Calculated properties

amorphous InGaZnO<sub>4</sub> (a-InGaZnO<sub>4</sub>), O atom (bonded to 3 In and 1 Zn; 2.98 Å from the defect) at an O vacancy holding two H (charge +2; as one H on metal and a hydroxyl; the missing O was bonded to 1 In, 1 Ga and 1 Zn; nearest metals Ga at 1.8 Å, In at 2.4 Å, Zn at 2.5 Å, Zn at 3.0 Å and Ga at 3.6 Å) by DFT-r2SCAN (remark: not checked against measurements; a learned potential made the glass; without the cell's charged background, about 0.2 eV higher per unit of positive charge; with the core hole its sign may differ) → initial-state O 1s core-level binding energy shift relative to the O average in the defect-free film 0.29 eV, ΔE<sub>B</sub>(O 1s, initial state) with respect to the same site in the defect-free cell 0.03 eV